Calculated properties

We ran r2SCAN ΔSCF on r2SCAN+rVV10 geometries on a C atom (bonded to H and 2 C, and to 2 Ru of the surface; one of 2 alike) of intact adsorbed (2,4-dimethylpentadienyl)(ethylcyclopentadienyl)ruthenium on bare Ru(0001) (coverage 0.99 per nm²) (remark: not checked against measurements; partly dissociated, with a bond stretched by over 18%) and found that its core-level C 1s binding-energy shift (relative to C bonded to H, 2 C and Ru in gaseous Ru(EtCp)(dmpd), 1.43, 1.43 and 2.20 Å from its heavy neighbours, after adding the adsorbate-free surface's work function) is -0.20 eV, its initial-state part of the C 1s shift (relative to C bonded to H, 2 C and Ru in gaseous Ru(EtCp)(dmpd), 1.43, 1.43 and 2.20 Å from its heavy neighbours, after adding the adsorbate-free surface's work function) is 2.37 eV and its final-state (screening) part of the C 1s shift (relative to C bonded to H, 2 C and Ru in gaseous Ru(EtCp)(dmpd), 1.43, 1.43 and 2.20 Å from its heavy neighbours, after adding the adsorbate-free surface's work function) is -2.57 eV. We ran PBEsol ΔSCF on r2SCAN+rVV10 geometries on a C atom (bonded to 3 H and C; one of 2 alike) of intact adsorbed acetylacetone (enol) on dried a-SiO₂ slab with a free OH coverage of 1.4 nm⁻² and strained Si exposed at the surface (surface concentration Γ = 0.69 nm⁻²) (remark: not checked against measurements; one small patch, and a learned potential made the glass; the surface is metastable, as it has a lower form; at best metastable, as a reacted form is lower) and found that its C 1s CLS (zero at C attached to 3 H and C in gas-phase acacH, with a heavy-atom bond length of 1.50 Å) is 0.37 eV. We ran PBEsol ΔSCF on r2SCAN+rVV10 geometries on a C atom (bonded to H, 2 C and Ru; one of 7 alike) of intact adsorbed Ru(EtCp)2 on clean m-HfO₂(1̄11) (surface concentration Γ = 0.76 nm⁻²) (remark: not checked against measurements) and found that its core-level C 1s binding-energy shift (relative to C bonded to H, 2 C and Ru in gaseous Ru(EtCp)2, 1.43, 1.43 and 2.18 Å from its heavy neighbours) is 0.08 eV.